| Crystal | Symmetry | Case | Theory | Remark | Result |
|---|---|---|---|---|---|
| bare copper(111) | - | reaction SiMe3(NHSiMe3) → SiMe3* + NHSiMe3* (SiMe3(NHSiMe3) = hexamethyldisilazane), lateral cell area 0.88 nm², under 10 Pa of gas | transition-state theory on optB88-vdW//r²SCAN+rVV10 | r2SCAN+rVV10 missed its lab check on sticking probabilities; crowded by its periodic images; with estimated vibrations | log10 of the rate constant from the adsorbed state in s⁻¹ at 250 °C -7.2 |
| titanium diboride | P6/mmm | H bound to the B vacancy, H in 1-fold B coordination | r²SCAN+rVV10 on rescaled r²SCAN geometries | not checked against measurements | E_b of interstitial H to the vacancy (no ZPE, E_b > 0 for attraction) 1.74 eV; zero-point-corrected vacancy binding energy E_bind of interstitial H (ZPE from r2SCAN, positive when binding is favorable) 1.80 eV |
| gaseous Mo(CH2CHCH2)(NH2NH)(CO)2 | - | - | ωB97X-D3(BJ) | - | molecular dipole moment 5.63 D |
| D022 Al3Ti(112) with one adsorbed O atom per cell | - | 110 Å² surface cell | r2SCAN meta-GGA | - | mean Al–O bond distance across the interface between added atoms and substrate 1.85 angstrom; mean Ti–O bond distance across the interface between added atoms and substrate 1.93 angstrom |
| an O vacancy with added 2 H near the interface of amorphous Al2O3 on amorphous InGaZnO4 | - | 1.4 Å into the amorphous Al2O3 from interface 2 | HSE06 hybrid DFT | one site in one model | net magnetic moment (spin only) in charge state 0 0.00 μB |
| Si(100)-(2×1), with one H on each dimer atom | - | reaction PH2(tBu) → PH2* + tBu* (opening one of the surface's Si-Si bonds; PH2(tBu) = (tert-butyl)phosphine), 1.18 nm² cell, gas at 10 Pa | transition-state theory on r²SCAN+rVV10 | this method missed its lab check on sticking probabilities; with estimated vibrations | log10 of the net turnover frequency in s⁻¹ at 150 °C, neglecting competing reactions -22.0; log10 of the net turnover frequency in s⁻¹ at 250 °C, neglecting competing reactions -17.8; log10 of the net turnover frequency in s⁻¹ at 350 °C, neglecting competing reactions -14.9; log10 of the net turnover frequency in s⁻¹ at 450 °C, neglecting competing reactions -12.9 |
| beta-Si3N4 | P63/m | Re on Si's site, net spin 0 μB at charge -1 and 1 μB at charge -2, in a metastable form at charge -2 | HISS | one charge is never the lowest (negative U); such values missed their lab check | vertical emission energy for radiative capture of an electron by the defect in charge state -1 0.20 eV; optical ionization energy (vertical) for electron detrapping from charge -2 1.97 eV; vertical PL energy, valence band hole captured by the defect at q = -2 4.66 eV; vertical photoionisation energy for hole release from charge state -1 6.43 eV |
| the reaction CH3CH2CH2CH* → CH3CH2CH2C* + H* on Ni(111) | - | - | RPBE//rev-vdW-DF2 | not checked against measurements | reaction energy with each species adsorbed separately -0.55 eV |
| removal of one oxygen atom from an isolated YOBr molecule to leave YBr | - | - | r²SCAN-D4//ωB97X-D3(BJ) | not checked against measurements | dissociation energy at 0 K 7.23 eV |
| bare tungsten(110) | - | reaction [C4H3N]H* + HfCl4 → [C4H3N]HfCl3* + HCl at a full inhibitor layer of pyrrole (bound by pyrrole → C4H4N* + ½ H2; 4.7 per nm²), 1.48 nm² supercell | r²SCAN+rVV10 | not checked against measurements | E_TS − E(separated reactants) 0.36 eV; activation energy from the adsorbed state 1.00 eV; reaction energy to the fully separated products, referenced to the separated reactants 0.52 eV |
| alpha-quartz silica | P3221 | (As_Si + As_Si) complex, charge +1, spin 1/2, about C1 symmetry, nucleus: As with 4 O at 1.71 to 2.00 Å, part of the defect and with the most spin | HSE06 hybrid DFT | this charge is never the stable one | ⁷⁵As nuclear quadrupole coupling constant -100 MHz; EFG asymmetry parameter η 0.17; integrated spin magnetization in the atom's Voronoi volume 0.378 electrons; spin-up minus spin-down s occupation in the atom's PAW sphere 0.177 electrons; p-orbital spin population in the atom's PAW sphere 0.095 electrons; atomic d spin population ρ_d (PAW sphere) 0.008 electrons |
| amorphous In-Ga-O with In:Ga = 1:1 | - | In atom (neighbours O at 2.09, 2.14, 2.18, 2.19, 2.28 and 2.35 Å; nearest metal Ga at 3.02 Å; 5.27 Å from the defect) at an O vacancy (charge +1; the missing O was bonded to 3 In; nearest metals In at 2.0 Å, In at 2.1 Å, In at 2.5 Å, Ga at 3.4 Å and In at 3.4 Å) | LAK on r²SCAN geometries | a learned potential made the glass; this form is never the stable one in HSE06 | s-like net spin within the atom's PAW radius 0.001 electrons; p-orbital spin population in the atom's PAW sphere 0.000 electrons; n_d↑ − n_d↓ in the atom's PAW sphere 0.000 electrons |
| Al(CH3)2Cl(ads) → Al(CH3)Cl(ads) + CH3(ads) on γ-TiAl(110) with Al termination | - | - | RPBE//rev-vdW-DF2 | this method puts whole depositions too far uphill | reaction energy with each species adsorbed separately -0.13 eV |
| gas-phase dissociative electron attachment e⁻ + GeF4(PMe3) → GeF3(PMe3) + F⁻ | - | - | ωB97M-V//ωB97X-D3(BJ) | not checked against measurements | reaction threshold energy from thermochemistry at 0 K 1.83 eV |
| the reaction Sc(Me-amd)* → Sc* + Me-amd* on Sc/Si-terminated ScSi(010) (axes c < a < b) | - | Me-amd: N,N'-dimethylacetamidinate | harmonic transition-state theory on RPBE//rev-vdW-DF2 | the program warned about an electronic state | log10 k_fwd (s⁻¹) at 200 °C -0.6; log10 k_fwd (s⁻¹) at 300 °C 1.8; log10 k_fwd (s⁻¹) at 400 °C 3.4; 300 °C reverse rate constant per site at unit coverages, log10(k/s⁻¹) 7.4 |
| bare buckled-dimer Ge(100), p(2×2) cell, following oxygen adsorption to 18.8 × 10¹⁴ cm⁻² | - | removal of one surface atom as Ge(g), 1.28 nm² surface cell | RPBE//r²SCAN+rVV10 | not checked against measurements; a rebuilt layer, which a real surface needn't reach; an upper bound | energy required for removal at the least strongly held site found, any ligands being taken from the surface 3.92 eV |
| amorphous 10:1:1 indium-gallium-zinc oxide | - | In atom (bonded to 5 O; to 6 O without the defect; 2.46 Å from the defect) at interstitial H (charge -1; as H on metal; nearest metals In at 1.9 Å, In at 2.2 Å, In at 2.5 Å, In at 3.4 Å and In at 3.6 Å) | HSE06 on r²SCAN geometries | such values missed their lab check, which had only other elements; a learned potential made the glass; usually not the lowest form at this charge; includes a lasting rearrangement of the glass | ¹¹⁵In nuclear quadrupole coupling constant (C_Q) -124 MHz |
| Ga dangling bond (backed by three N) with added OH near the interface of SiO2 on the polar faces of GaN | - | 0.7 Å deep in GaN, interface 1, Ga-face (0001) GaN/SiO2 | HSE06 hybrid DFT | one site in one model; the defect moves or rebonds away from this site; this method missed its lab check | isotropic 69Ga hyperfine splitting constant of the atom bearing the most spin density, in the +1 charge state 3102.9 MHz |
| nickel monosilicide | Pnma | MnP-type, b < a < c, equibiaxial tensile strain in the (100) plane, relaxed along the plane normal | r2SCAN meta-GGA | - | Ni–Ni distance for the most elongated neighbor pair under 0% biaxial strain 2.686 angstrom; Ni–Ni distance for the most elongated neighbor pair under 0.8% biaxial strain 2.718 angstrom; Ni–Ni distance for the most elongated neighbor pair under 2% biaxial strain 2.770 angstrom; Ni–Ni distance for the most elongated neighbor pair under 4% biaxial strain 2.863 angstrom; Ni–Ni distance for the most elongated neighbor pair under 5% biaxial strain 2.913 angstrom; Ni–Ni distance for the most elongated neighbor pair under 6% biaxial strain 2.979 angstrom |
| copper ditelluride | Pa-3 | structure optimized with r2SCAN | r²SCAN + spin-orbit coupling | - | v_F (Fermi-surface average) 4.09 ×10⁵ m/s |
| wurtzite ZnO doped with In (4.17% of cation sites), charge-compensated by cation vacancies (2.08% of cation sites) | - | zero pressure, one Zn45In2O48 SQS | r²SCAN+rVV10 | - | average QTAIM atomic charge of Zn 1.29 e; average QTAIM atomic charge of In 1.86 e; average QTAIM atomic charge of O -1.29 e |
| dissociative electron attachment to gas-phase MoOF2 yielding O⁻ and MoF2 | - | - | CCSD(T)//ωB97X-D3(BJ) | not checked against measurements; some of this molecule's thresholds have a large triples correction | reaction threshold energy from thermochemistry at 0 K 5.48 eV |
| the gas-phase dissociative electron attachment e⁻ + ReO(OH) → ReO + OH⁻ | - | - | PBE0-D3(BJ)//ωB97X-D3(BJ) | not checked against measurements; a ground state's spin is unsure; lacks the spin-orbit correction | reaction threshold energy from thermochemistry at 0 K 3.45 eV |
| 2H-molybdenum ditelluride | P63/mmc | P_Te | DD-RSH-CAM | a further charge may be stable; this method missed its lab check | upper limit of the stable charge-state range 0.00 e; lower limit of the stable charge states -1 e |
| bare amorphous InGaZnO4 | - | etch step Br2(g) → Br (on 1 In and 1 Zn) + Br (on 1 O) (Br2 breaking its Br-Br bond), 1.16 nm² cell | r²SCAN+rVV10 | not checked against measurements; a lower path may exist; one patch of a glass that a learned potential made | activation barrier (from an intermediate) 0.37 eV; relative TS energy (separated reactants = 0) -1.13 eV; energy barrier for the reverse reaction, starting from an intermediate 0.08 eV; overall E_a (max. rise from any state to a later state) 0.37 eV |
| V_O defect in the interface region of a-Al2O3 on a-InGaZn4O7 | - | z = 5.0 Å into a-InGaZn4O7 (z = 0 at interface 2), bonding neighbors: 1 Ga, 3 In, 1 Zn | TASK | one site in one model; a metastable level in HSE06; the glass itself may hold the carrier; the same calculation in HSE06 missed its lab check | thermodynamic charge-state transition energy (+1/0) measured from the valence band top of amorphous InGaZn4O7 1.55 eV |
| native copper oxide modeled as Cu2O(100) with 5.6 bridging OH nm⁻² | - | reaction butanal → C4H7O* + H* (as an enolate), lateral cell area 1.43 nm², under 10 Pa of gas | transition-state theory on r²SCAN+rVV10 | this method missed its lab check on sticking probabilities; a lower path may exist; with estimated vibrations | log10(A / s⁻¹) for the reaction from the adsorbed state at 250 °C 11.7; log10 of the rate constant from the adsorbed state in s⁻¹ at 250 °C -2.1 |
| Hf0.5Zr0.5O2 with the monoclinic P21/c structure and dual cation substitution by Ga (12.5%) and Ta (12.5%) | - | zero pressure, one Hf12Zr12Ga4Ta4O64 SQS | r²SCAN+rVV10 | not checked against measurements | energy relative to the polar orthorhombic Pca2_1 phase -40.9 meV per formula unit |
| amorphous In-Zn-O with In:Zn = 1:5 | - | Zn atom (bonded to 4 O; 3.71 Å from the defect) at an O vacancy (charge 0; the missing O was bonded to 4 Zn; nearest metals Zn at 1.7 Å, Zn at 1.9 Å, Zn at 2.1 Å, Zn at 2.8 Å and Zn at 2.9 Å) | LAK on r²SCAN geometries | such values missed their lab check; a learned potential made the glass; it may ionize in a larger cell; the sign means little, as η is near 1 | zinc-67 quadrupolar coupling C_Q -10.9 MHz |
| gaseous Ru(MeCp)2⁺ | - | doublet, cation of: bis(methylcyclopentadienyl)ruthenium | ωB97X-D3(BJ) | - | shortest Ru–C bond length (central atom to ligand) 2.170 angstrom; longest centre–ligand distance r_max(Ru–C) 2.270 angstrom; MeCp-Ru-MeCp angle 178 degrees |
| w-Al0.67Sc0.33N(0001) capacitor (Al(111) electrodes, shorted, V = 0) | - | 8 cation planes thick, ordered alloy with zigzag chains of the rarer cation, fcc Al strained to fit the film, abrupt single-domain model, with 1/3 N added for each outermost cation at its top interface, at the bottom electrode | TASK on r²SCAN+rVV10 geometries | the same calculation in r2SCAN+rVV10 missed its lab check; an electrode reconstructed; includes any change in the interface's bonding | electron barrier with polarization pointing away from the electrode minus that with it pointing toward the electrode -0.38 eV |
| interstitial H in amorphous In-Ga-Zn-O with an In:Ga:Zn atomic ratio of 4:1:1 | - | 174-atom cell, configuration 1, Fermi energy at the conduction band edge, ½H2 reference | DD-PBE0 | a learned potential made the glass; not checked against measurements; includes a lasting rearrangement of the glass | formation energy of a hydroxyl with two nearby trapped electrons at the most stable site in charge state -1 -0.02 eV |